Simulation summary

1. CHF3 adsorbed on bare β-Ga2O3(010), coverage 0.73 per nm², intact: RPBE-D3//r²SCAN+rVV10 (remark: not checked against measurements; the surface is metastable, as it has a lower form) E_ad (negative values indicate attraction to the surface) -0.27 eV
2. Si(CH₃)(NH₂)₂(NHSiH₃) + H₃PO₄ = Si(CH₃)(NH₂)₂(OP(O)(OH)₂) + SiH₃(NH₂) (aqueous, forward reaction), undissociated molecules at 1 mol/L in pure water, no explicit solvent: ωB97M-V/C-PCM//B3LYP-D4 (remark: checked against only a few measurements) ΔG_rxn at 25 °C -67.0 kJ/mol
3. OH-terminated amorphous Al₂O₃ (7.2 OH nm⁻²), reaction HfI4 → HfI3* + I*, 1.11 nm² cell: r²SCAN+rVV10 (remark: this method missed its lab check on barriers; one patch of a glass that a learned potential made; other bonds change too; the slab has a lower form) apparent barrier (transition state vs. separated reactants) -2.10 eV
4. h-BN-like bulk GaN (layers kept flat) with 33.3 cat.% Sc overall and alternating Sc-containing and Sc-free basal planes, stress-free, Ga32Sc16N48 cell: HSE06 on r²SCAN+rVV10 geometries (remark: this method missed its lab check) theoretical bandgap (counting any defect levels) 2.05 eV
5. amorphous InGaZnO₄ with a low mass density of 4.75 g cm⁻³, Ga atom (bonded to 4 O at 1.81 to 1.90 Å) (the higher in coupling of 2 such), defect-free, quenched sample 1: r2SCAN (remark: such values missed their lab check; a learned potential made the glass; the sign means little, as η is near 1) C_Q (e²qQ/h) of ⁷¹Ga 17.9 MHz, quadrupolar asymmetry parameter η_Q 0.90
6. a free-standing (-101) film of 8 cation layers cut from monoclinic (P21/c) ZrO2, with 3 NH3 taken up on each face per 35 Å² cell: r²SCAN+rVV10 (remark: not checked against measurements; some molecules are loosely bound and turn easily; sensitive to the arrangement of H; the k-mesh can miss a band edge) EA (bulk band edge, higher-vacuum-level surface) 0.72 eV, χ (bulk CBM, lower-E_vac side) 0.24 eV
7. Al at the Σ17 (410)[001] symmetric tilt grain boundary in fcc Cu, substituting for Cu, 1.26 solute atoms per nm²: r²SCAN + Landauer transport (remark: this method missed its lab check on pure metals' clean boundaries; may not be converged) RA_doped − RA_clean -0.006 fΩ m², RA product 0.123 fΩ m², electron reflection coefficient R (mean) 12.3 %, ballistic Landauer conductance per unit area 0.9962 ×10¹⁵ S/m²
8. clean Si₀.₅Ge₀.₅(001)-(2×1) surface, pseudomorphically strained to Si (−2.0% strain), reaction SiH3CH3(g) → SiH2CH3* + H* (dissociative adsorption) at the two atoms of one dimer (bare Ge and bare Ge), 2.36 nm² cell: r²SCAN+rVV10 (remark: one random arrangement of the alloy) formed Si-Ge bond length in the final state (FS) 2.37 angstrom, formed H-Ge bond length in the final state (FS) 1.54 angstrom
9. B2 ScZn [Pm3̄m], r2SCAN structure: r2SCAN product of bulk resistivity and electron mean free path, ρ₀λ, for constant mean free path 10.6 ×10⁻¹⁶ Ω m²
10. Hf(NMe2)4 adsorbed on 4H-SiC(0001), with one OH on each top Si atom, coverage 1.02 per nm², reacted: HfC8H25N4 (with H from the surface, on O): ωB97M-V//r²SCAN+rVV10 (remark: not checked against measurements; an idealized termination; other products may be lower) reactive adsorption energy from the gas (negative if exothermic) -1.79 eV
11. gas-phase dissociative electron attachment e⁻ + HfCl3(OMe) → HfCl3⁻ + OCH3: CCSD(T)//ωB97X-D3(BJ) (remark: not checked against measurements) 0 K thermochemical limit for the reaction 4.00 eV
12. vapor-phase B(NH₂)₃ splitting into neutral B(NH₂)₂ and NH₂ fragments: PBE0-D3(BJ)//ωB97X-D3(BJ) (remark: not checked against measurements) bond dissociation energy D_0 5.19 eV